Zn4CaSeTe4 [#44] was studied in PET-MAD-S 1.6+D3(BJ) (machine-learned potential) (remark: without LO-TO splitting), where its maximum zone-center phonon frequency (no LO-TO splitting) equals 267 cm^-1.

Al2Co3B2 [#65] was studied in HSE06, where its electronic DOS in a window of about ±0.2 eV centered on the Fermi energy equals 0.372 states/eV per atom.